[r²SCAN] Ba3Sc4O9 [R-3m]: ab-plane hole mass = 1.1 mₑ, hole effective mass along the c axis = 3.4 mₑ
[r²SCAN] ordered BeGe0.5Si0.5N2 [I-4]: ab-plane hole mass = 0.87 mₑ, hole effective mass along the c axis = 1.1 mₑ
[r2SCAN+rVV10] C38H8F20Mo2N2O8 [P-1]: effective mass of holes at an angle of 5° to [111] = 7.5 mₑ
[r2SCAN+rVV10] C12H8O10P2W2 [P-1]: effective mass of holes at an angle of 6° to [1−1−1] = 1.4 mₑ, effective mass of holes at an angle of 20° to [11−1] = 9.8 mₑ
[r2SCAN+U] ScHfWO6 [P42nm]: ab-plane hole mass = 14 mₑ, hole effective mass along the c axis = 22 mₑ
[r2SCAN+U] MgV2O2F6 [C2]: effective mass of holes at an angle of 23° to [101] = 9.8 mₑ, b-axis hole mass m_h,b = 13 mₑ
[r2SCAN+rVV10] Ca2PbI6 [R-3m]: ab-plane hole mass = 2.2 mₑ, hole effective mass along the c axis = 5.5 mₑ
[r²SCAN] Cd2OS [Cm]: b-axis hole mass m_h,b = 0.33 mₑ, hole effective mass at 4° from the normal to the ab plane = 3.8 mₑ, hole effective mass m_h* at 4° from [100] = 17 mₑ
[r2SCAN+rVV10] C12H13NO5 [P-1]: effective mass of holes at an angle of 6° to [1−11] = 1.6 mₑ, effective mass of holes at an angle of 15° to [11−1] = 3.4 mₑ
[r²SCAN] Ba2Ge5N8 [Pmn21]: a-axis hole mass m_h,a = 0.54 mₑ, b-axis hole mass m_h,b = 25 mₑ, hole effective mass along the c axis = 44 mₑ
[r2SCAN+U] KSrMnO4 [P212121]: a-axis hole mass m_h,a = 3.2 mₑ, b-axis hole mass m_h,b = 5.6 mₑ, hole effective mass along the c axis = 6.6 mₑ
[r2SCAN+rVV10] In2SnTe4 [P-42m]: ab-plane hole mass = 0.48 mₑ, hole effective mass along the c axis = 0.77 mₑ
[r²SCAN] Li2GdScF8 [I-4]: ab-plane hole mass = 18 mₑ, hole effective mass along the c axis = 16 mₑ
[r2SCAN+rVV10] C16H9MnO6 [P-1]: hole mass m_h at 5° off the b-axis = 20 mₑ
[r2SCAN+rVV10] Cs2KAlSb2 [Ibam]: hole effective mass along the c axis = 0.66 mₑ, a-axis hole mass m_h,a = 1.2 mₑ, b-axis hole mass m_h,b = 5.4 mₑ
[r2SCAN+rVV10] Gd6BCl12 [R-3]: ab-plane hole mass = 1.9 mₑ, hole effective mass along the c axis = 1.9 mₑ